At the PBE level, Sn2Si3Ge3 (Pm) (1 + 1 superlattice) shows an average bond length from Ge to its 4 closest atoms of 2.536 Å and an average bond length from Si to its 4 closest atoms of 2.483 Å. According to PBE, SiGe (Pmma) (2 + 2 superlattice) has an average bond length from Ge to its 4 closest atoms of 2.450 Å.